First-principles data

1. monoclinic NbSe₄ (C2/c), point defect Zr_Nb, sublattice concentration 1/6: HISS (remark: doubtful: the cells may differ in a second way, such as a distortion that only some of them made, so their differences needn't come from the stated change) density of states within about 0.4 eV of the Fermi level 0.073 states/eV per atom
2. ScTi3 (Pmmn), neutral Ti vacancy (site 1 of 2), 32-atom cell: vdW-DF density of states within about 0.4 eV of the Fermi level 1.391 states/eV per atom
3. MgSc3Au2 (Pmc21), Pb substituting for Mg, 1 in 4: LDA density of states within about 0.4 eV of the Fermi level 0.735 states/eV per atom
4. tetragonal Al₃SiSr (I4mm): optB88-vdW density of states within about 0.4 eV of the Fermi level 0.381 states/eV per atom